Calculated properties

With r2SCAN ΔSCF on r2SCAN+rVV10 geometries, we obtain for a C atom (bonded to H and 2 O) of intact adsorbed HCOOH on chlorinated monoclinic HfO2(-111), with 2.3 terminal Cl and 6.9 bridging Cl per nm² (coverage 0.76 per nm²) (remark: not checked against measurements; less sure, as electrons probably drifted into a level that the hole pulls down) a C 1s core-level binding energy shift ΔEB referenced to C coordinated by H and 2 O in the free HCOOH molecule of -0.37 eV and a ΔBE_final(C 1s) vs. C bonded to H and 2 O in gas-phase HCOOH of -2.18 eV.

With DFT-r2SCAN, we obtain for Sn at the Σ5 (210)[001] symmetric tilt grain boundary in bcc W (substituting on the most open W site, one solute atom per 0.90 nm²) (remark: this method missed its lab check) a ΔE_seg (bulk W substitutional reference, negative = exothermic segregation) of -1.30 eV.

Calculations on Ag substituting for Co at the coincidence interface of Si-terminated CoSi2(111) with β-Si3N4(0001) (one solute atom per 0.49 nm², matched at 4:1 surface cells, rotated by 0°, Si3N4 strained by -1.2% and -1.2%) with RPBE (remark: not checked against measurements; an idealized interface, with no sites tried inside the Si3N4; depends on the coverage, as the cell is narrow) yield a solute binding energy at the most stable site relative to a substitutional site in bulk CoSi2, negative if bound of -0.90 eV.

With HSE06//r2SCAN+rVV10, we obtain for the (10-10) surface of β-Si3N4 bearing 4.5 NH2 and 4.5 NH per nm², after 1.5 NH2 per nm² were replaced by Cl (periodic surface cell, 1.32 nm² in area) a change in vacuum level on surface modification, aligned to the potential in the slab interior of 0.61 eV.

Calculations on Ru replacing Ti in tetragonal TiSrO3 in I4/mcm, No. 140 (charge +1, spin 3/2, about C1 symmetry, nucleus: O with 1 Ru at 1.91 Å, 1 Ti at 2.07 Å and 2 Sr at 2.66 to 2.74 Å, 1.91 Å from the atom with the most spin) with DFT-HSE06 (remark: some of the distortion may be the host's own) yield a ¹⁷O A_iso of -3.95 MHz, a ¹⁷O anisotropic HFCC A_aniso (A∥ = A_iso + 2A_aniso) of 5.20 MHz, an eQV_zz/h at the ¹⁷O nucleus of -4.49 MHz, an asymmetry of the EFG tensor of 0.02, a Voronoi spin population of the atom of 0.170 electrons and a local s-channel spin population (PAW-sphere projection) of 0.002 electrons.

With HSE06 on r2SCAN geometries, we obtain for Hf-doped MgZnO2 (Pmc2₁), 6.25% Hf_Mg, 1.3×10²¹ cm⁻³ (ordered alloy supercell, periodic charge-neutral doping, pristine r2SCAN lattice constants, SOC not included) (remark: not checked against measurements) a M_rms·V_cell for dopant scattering of electrons (q = 0.74 Å⁻¹, states 1.26 eV from Ec) of 88 eV Å³.

With DFT-r2SCAN, we obtain for Ni on Co's site near Co on Si's site in CoSi2 in Fm-3m (remark: not checked against measurements) a ΔEf relative to substitutional Ni on the Si sublattice of -0.29 eV.

With r2SCAN+rVV10, we obtain for polar orthorhombic (Pca21) Hf0.5Zr0.5O2 with Zn on 3.12% of the cation sites and compensating vacancies on 1.56% of the O sites ((111) film at +2% biaxial strain, one quasi-random Zr16Hf15ZnO63 cell) (remark: not checked against measurements) an average clamped static dielectric constant of 25.7, a static relative permittivity εr along the film normal at constant strain of 24.3, an orientationally averaged ε∞ of 4.85, a low-frequency dielectric constant along [100], the long axis, at constant strain of 21.1, a static relative permittivity εr along the b axis at constant strain of 27.5 and a static relative permittivity εr along the polar c-axis at constant strain of 28.4.

With r2SCAN+rVV10//rev-vdW-DF2, we obtain for the dissociation of BOC(CH3)(CHC(CH3)(O))* into acac* and B* on Ir(100) (acac: acetylacetonate) (remark: the same calculation in rev-vdW-DF2 missed its lab check; the barrier may be too low, as DFT didn't follow the whole path) a forward barrier Ea,fwd, referenced to the adsorbed reactant of 1.31 eV.

With r2SCAN ΔSCF on HSE06 geometries, we obtain for an O atom (bonded to 1 Al at 1.80 Å and 2 Hf at 2.08 to 2.24 Å; 2.4 Å from the defect's centre; 0.8 Å into the amorphous HfO2 from the interface) at interstitial H (charge -1; 0.2 Å into the amorphous HfO2 from the interface) in a stack of a-HfO2-coated a-Al2O3 (remark: atoms' shifts narrowly missed their lab check; one small model of the interface; includes a wider rearrangement of the stack) an O 1s BE shift vs. the same atom without the defect of -0.19 eV.

Calculations on S replacing Si in zincblende Si0.5Ge0.5 (an ordered alloy, charge +1, spin 1/2, about Td symmetry, nucleus: Ge with 4 Si at 2.40 Å, 6.69 Å from the atom with the most spin, mean of 12 alike) with DD-PBE0 on HSE06 geometries (remark: the isotropic part lacks core polarization) yield an isotropic ⁷³Ge hyperfine constant of -3.31 MHz and a ⁷³Ge dipolar hyperfine constant T (A∥ = a_iso + 2T) of -0.01 MHz.

Calculations on Al(N(CH3)2)3 adsorbed on Al-terminated θ-CuAl2(001) precovered with 21.9 Cu per nm² (slab area 1.83 × 10⁻¹⁴ cm² per cell) with RPBE//rev-vdW-DF2 (remark: the same calculation in rev-vdW-DF2 missed its lab check on clean surfaces; the surface itself rearranges; the layer has a lower arrangement that the search missed; the layer is metastable) yield an adsorption energy E_ads (negative = bound) of -0.97 eV and a ΔΔE_ads vs. clean surface (positive = weaker binding) of 0.10 eV.

Calculations on one S atom on free-standing monolayer 1H-WS2 with two S vacancies, one in each face and as close as they can be (at the penetration transition state) with HSE06-D3(BJ) on r2SCAN+rVV10 geometries (remark: bonds of the sheet break open; changing places with one of the sheet's atoms may be far easier) yield a total spin magnetic moment of 2 Bohr magnetons and a calculated HOMO–LUMO gap at the Γ point in a periodic sheet of 79 atoms of 1.65 eV.

Calculations on initially bare monoclinic WO3(001), after adsorbing 0.9 HCl per nm² (1.08 nm² cell) with r2SCAN+rVV10 (remark: from a provisional projection) yield a bond-averaged H-O ICOHP for added H atoms with O coordination number 1 of -8.20 eV and an ICOBI bond index of the H–O bonds, averaged over added H with O coordination number 1 of 0.63.

With DFT-r2SCAN, we obtain for Re(10-10) in P6_3/mmc, No. 194 (surface relaxed with 1×1 periodicity, 16.7 Å slab terminated at a 1.59 Å interplanar gap, Re lying 2.26 Å inward of the highest surface atom) (remark: in r2SCAN the structure is unstable, or nearly so, even before it's strained) an out-of-plane displacement Δz from the bulk site (positive outward) of -0.01 Å, an in-plane displacement from the bulk position of 0.00 Å, a q_Bader of 0.09 e and a nearest-neighbour Re-Re distance of 2.643 Å.

With PBEsol on HSE06 geometries, we obtain for Ga replacing Zr adjacent to Al replacing Zr in monoclinic ZrO2 in P2_1/c, No. 14 (charge -1, spin 1/2, about C1 symmetry, nucleus: Zr with 7 O at 2.05 to 2.35 Å, 4.89 Å from the atom with the most spin) (remark: this charge is never the stable one; the isotropic part is numerically unsure by about 3 MHz; the isotropic part lacks core polarization) an isotropic ⁹¹Zr HFCC of -2.77 MHz.

With r2SCAN on HSE06 geometries, we obtain for Mg replacing Si adjacent to B replacing Si in 4H-SiC in P6_3mc, No. 186 (4H polytype, charge +1, spin 1, on the quasi-cubic site of Si and the quasi-cubic site of Si, about C1 symmetry, nucleus: Mg with 4 C at 2.15 to 2.29 Å, part of the defect, 2.15 Å from the atom with the most spin) (remark: the sign means little, as η is near 1) a ²⁵Mg nuclear quadrupole coupling constant of -3.28 MHz.

Calculations on the etch step *InCl + HCl(g) → *InCl-Cl + H (on 1 O) (HCl splitting its H-Cl bond; once the site has reacted with 1 HCl) on clean (111) face of In2O3 in the bixbyite structure (simulation box with 1.78 nm² in-plane area) with r2SCAN+rVV10 yield an E_HOMO − E_vac of the slab before reaction of -6.49 eV and a position of the slab's lowest empty level prior to reaction, with the vacuum level set to zero of -5.08 eV.

With DFT-r2SCAN, we obtain for interstitial Fe in Pb2ZrTiO6 in R3m (remark: a lower state may be missing) an unpaired electron number in the q = +5 state of 3, an unpaired electron number in the q = +4 state of 4, an unpaired electron number in the q = +3 state of 3, an unpaired electron number in the q = 0 state of 2, a Fe site-projected magnetic moment inside the PAW augmentation sphere, defect charge +5 of 2.75 Bohr magnetons and a Fe site-projected magnetic moment inside the PAW augmentation sphere, defect charge +4 of 2.98 Bohr magnetons.

With RPBE on r2SCAN geometries, we obtain for Hf diffusing by the vacancy mechanism in Ni2Si in Pnma, No. 62 (Ni sublattice, paired with V_Ni, lattice parameters b < a < c, rich limits at the elemental references or the onset of spontaneous vacancy formation, other compounds not considered) (remark: the same calculation in r2SCAN missed its lab check; diffusion in real samples may be far faster) an activation energy of diffusion with equilibrium vacancies, Ni-rich of 2.52 eV and an activation energy of diffusion with equilibrium vacancies, Si-rich of 1.75 eV.

Calculations on polar orthorhombic (Pca21) ZrO2 with Al on 12.5% of the cation sites and compensating vacancies on 3.12% of the O sites, with the dopants clustered on neighbouring sites (stress-free, Zr28Al4O62 cell, uniform polarization reversal with the polar and spacer layers swapping roles) with HSE06 on r2SCAN+rVV10 geometries yield a calculated VBM–CBM gap (at the transition state) of 5.14 eV.

With HISS, we obtain for a twofold-coordinated N with a dangling bond (bonded to two Si) near the Si3N4/Si(001) interface (0.6 angstroms inside the silicon from interface 1) (remark: one site in one model; one charge is only metastable; the same calculation in HSE06 failed its lab check) a Fermi energy relative to the Si VBM at which charge states +1 and 0 are equally stable of -0.10 eV.

With r2SCAN+rVV10, we obtain for the band of the rock of CH3 bonded to N (mixed with the antisymmetric N-C stretch of CH3 bonded to N; the 2nd highest in wavenumber of 3 such; 8 modes per cell) at the reacting site before the step O-Mo(NMe2)3* → O-MoH(NMe2)2* + MeN=CH2 (earlier: Mo(NMe2)4 binds at O-H and loses NMe2 as HNMe2) on hydroxylated α-cristobalite SiO2(101) (single silanols, 4.9 OH/nm²) (computational cell 1.6 nm² in area) (remark: not checked against measurements) an infrared intensity I⊥ (per cell, field perpendicular to the surface plane) of 52 km/mol.

With binary-encounter-Bethe (BEB) theory on G0W0 levels//ωB97X-D3(BJ), we obtain for gaseous AsH2(SiMe3) (name: (trimethylsilyl)arsine) (remark: not checked against measurements) a Maxwellian EII rate coefficient at kT_e = 2 eV of 6e-16 m³/s, a Maxwellian EII rate coefficient at kT_e = 3 eV of 4.6e-15 m³/s, a Maxwellian EII rate coefficient at kT_e = 5 eV of 2.9e-14 m³/s and a Maxwellian EII rate coefficient at kT_e = 10 eV of 1.4e-13 m³/s.

With PBEsol on HSE06 geometries, we obtain for Os replacing Zn in wurtzite ZnO (charge +1, spin 3/2, about Cs symmetry, nucleus: Zn with 4 O at 1.95 to 1.97 Å, 3.53 Å from the atom with the most spin, mean of 2 alike) (remark: the ground state is unsure; the isotropic part lacks core polarization) a ⁶⁷Zn isotropic hyperfine interaction A_iso of 5.89 MHz and an axial component (A∥ − A_iso)/2 of the ⁶⁷Zn hyperfine tensor of 0.31 MHz.

With HSE06 on r2SCAN geometries, we obtain for a Zn atom (bonded to 4 O; 3.16 Å from the defect) at interstitial H (charge -1; as a hydroxyl; nearest metals In at 2.6 Å, In at 2.7 Å, In at 2.8 Å, Zn at 3.2 Å and In at 3.2 Å) in amorphous indium gallium zinc oxide with an atomic ratio of In:Ga:Zn = 4:1:1 (remark: such values missed their lab check; a learned potential made the glass; it may ionize in a larger cell; metals trap two of the electrons, and in HSE06 such forms are almost never as stable as charge +1) an electric quadrupole interaction constant C_Q(⁶⁷Zn) of 16.8 MHz.

Calculations on a Mo vacancy near the amorphous SiO2/monolayer MoS2 interface (distance 3.1 Å from interface 1 into the MoS2 monolayer, site bonded to 6 S atoms) with HSE06+D3(BJ) (remark: one site in one model; the carrier is trapped on other atoms nearby; this method missed its lab check) yield an isotropic 95Mo hyperfine parameter at the most spin-polarized atom in charge state -3 of 30.6 MHz.

With RPBE//r2SCAN+rVV10, we obtain for the ligand transfer F* + BCl3 → Cl* + BFCl2, which hands Cl to a top Mg atom (originally bonded to 5 F; already with 1 Cl in place of as many F) on MgF2 (110) (periodic surface cell, 1.58 nm² in area) (remark: not checked against measurements; a state may be metastable) an overall reaction energy for the lowest-energy surface structure found, separated reactants to separated products of -0.03 eV.

With LAK on r2SCAN geometries, we obtain for an O atom (bonded to 1 Ga and 3 Zn; 3.27 Å from the defect) at interstitial H (charge -1; as a hydroxyl; nearest metals Zn at 2.2 Å, Zn at 2.4 Å, Zn at 2.5 Å, Zn at 2.6 Å and Zn at 2.7 Å) in a-GaZnO (Ga:Zn = 1:2) (remark: such values missed their lab check; a learned potential made the glass; metals trap two of the electrons, and in HSE06 such forms are almost never as stable as charge +1; includes a lasting rearrangement of the glass) a ¹⁷O QCC (C_Q) of -2.16 MHz.

Calculations on one triplet O2 molecule in amorphous Ga2O3 (at one cell's bottleneck, in a ring of 5 Ga and 5 O atoms, centred 1.66 Å from the nearest atom of the undisturbed glass, closest contact O to Ga 2.28 Å, at the transition state) with r2SCAN+rVV10 (remark: a learned potential made the glass; bonds of the glass change; the search can miss sites where the gas takes an electron or reacts; a lower path may be missing) yield a net Bader charge on the molecule of -0.24 e, an on-molecule spin as a fraction of the free-molecule spin (S/S_free) of 0.87, a molecular bond distance d_mol of 1.246 Å, a largest shift in position of a host atom of 1.38 Å and a ΔE_strain of the amorphous host of 1.49 eV.

Calculations on Mg in an interstitial position in rhombohedral Bi2Te3 with DD-RSH-CAM + a hydrogenic model with r2SCAN's band mass (remark: a lower state may be missing; spin-orbit coupling matters here, and is left out; this method missed its lab check) yield a double donor level (+2/+1) above Ev of 0.70 eV, a double donor level (+2/+1) below Ec of 0.00 eV, a donor level (+1/0) above Ev of 0.70 eV and a donor level (+1/0) below Ec of 0.00 eV.

With r2SCAN+rVV10, we obtain for the reaction Y* + In(CH3)3(g) → [1 In in Y's place]* + Y(CH3)3(g) at a top Y atom (originally bonded to 5 O) on bare bixbyite Y2O3(111) (1.94 nm² cell) (remark: not checked against measurements) an energy of reaction for the conversion of 5.08 eV.